Within HSE06 ΔSCF on r2SCAN+rVV10 geometries, a surface Hf atom (bonded to 6 O, and to O of the adsorbate; 1.2 Å below the adsorbate-free surface's top heavy atom) beside reacted tBuOH (split into C4H9O (on Hf) and H (on O)) on clean (-111) face of HfO2 in the monoclinic phase (surface concentration Γ = 0.76 nm⁻²) (remark: its lab check passed, but had no case like this; its calibration, in a metal, may not carry over; other products may be lower; less sure for a transition metal in a compound) is found to have a Hf 4f7/2 binding energy (referenced to the vacuum level of the adsorbate-free surface, calibrated to one measured line) of 21.16 eV.